Computed values

interstitial gallium near the interface between amorphous SiO2 and amorphous InGaZnO4 in model 2, depth of 2.3 Å in amorphous SiO2 from interface 2, 5 O neighbor(s) in charge state +3, 1 O neighbor(s) in charge state +1 | HISS (remark: one site in one model; a metastable level in HSE06; its depth differs with its charge; the same calculation in HSE06 missed its lab check) | ε(+2/+1) − E_VBM, a-InGaZnO4: 2.24 eV